Calculated properties

We ran r2SCAN+rVV10 on barium- and molybdenum-codoped HfO$_2$, space group Pbcn (No. 60), cation-site fractions 6.25% Ba and 6.25% Mo (fully relaxed, single Hf$_{28}$Ba$_2$Mo$_2$O$_{64}$ SQS) and found that its mean atomic charge of Ba from Bader analysis is 1.56 e, its mean atomic charge of Hf from Bader analysis is 2.73 e, its mean atomic charge of Mo from Bader analysis is 2.87 e and its mean atomic charge of O from Bader analysis is -1.33 e.
When barium- and molybdenum-codoped HfO$_2$, space group Pbcn (No. 60), cation-site fractions 3.12% Ba and 3.12% Mo (fully relaxed, single Hf$_{30}$BaMoO$_{64}$ SQS) is calculated with r2SCAN+rVV10, the mean atomic charge of Ba from Bader analysis is 1.56 e, the mean atomic charge of Hf from Bader analysis is 2.73 e, the mean atomic charge of Mo from Bader analysis is 2.89 e and the mean atomic charge of O from Bader analysis is -1.35 e.